First-principles data

Task: estimate the r2SCAN + spin-orbit coupling result for AuLaBaSeS2 (space group No. 63).
Answer: thermopower of the undoped material at 900 K assuming DOS-proportional scattering -523 μV/K

Q: What does r2SCAN + spin-orbit coupling give for chalcopyrite-type BeSiP2?
A: The thermopower of the undoped material at 900 K assuming DOS-proportional scattering is -290 μV/K.

Task: estimate the r2SCAN + spin-orbit coupling result for half-Heusler IrNbGe (space group No. 216) (remark: The undoped crystal's own electrons and holes change the coefficient by 10 μV/K or more up to 10¹⁹ per cm³ at 900 K, and the second set's often at heavier doping and lower temperature too. Those values hang on the gap, and on giving electrons and holes the same relaxation time. HSE06 gives these bands a gap of 1.27 eV).
Answer: thermopower of the undoped material at 600 K assuming DOS-proportional scattering -690 μV/K and thermopower of the undoped material at 900 K assuming DOS-proportional scattering -469 μV/K

Q: What does HSE06 + spin-orbit coupling give for CuSiAsS (space group No. 160)?
A: The thermopower of the undoped material at 600 K assuming DOS-proportional scattering is -449 μV/K and the thermopower of the undoped material at 900 K assuming DOS-proportional scattering is -313 μV/K.

Q: What does HSE06 + spin-orbit coupling give for ordered CdSe0.5S0.5 (space group No. 115)?
A: The thermopower of the undoped material at 900 K assuming DOS-proportional scattering is -934 μV/K.

Task: estimate the HSE06 + spin-orbit coupling result for In6S7 (space group P21/m).
Answer: thermopower of the undoped material at 600 K assuming DOS-proportional scattering -21 μV/K and thermopower of the undoped material at 900 K assuming DOS-proportional scattering 23 μV/K

Q: What does r2SCAN + spin-orbit coupling give for W2CuLaO8 (space group No. 2) (remark: The undoped crystal's own electrons and holes change the coefficient by 10 μV/K or more up to 10¹⁸ per cm³ at 900 K, and the second set's often at heavier doping and lower temperature too. Those values hang on the gap, and on giving electrons and holes the same relaxation time. r2SCAN usually makes a gap too narrow. HSE06 gives these bands a gap of 2.63 eV)?
A: The thermopower of the undoped material at 900 K assuming DOS-proportional scattering is -735 μV/K.

Task: estimate the HSE06 + spin-orbit coupling result for cubic antiperovskite PbSr3O.
Answer: thermopower of the undoped material at room temperature assuming DOS-proportional scattering 16 μV/K, thermopower of the undoped material at 600 K assuming DOS-proportional scattering 54 μV/K and thermopower of the undoped material at 900 K assuming DOS-proportional scattering 62 μV/K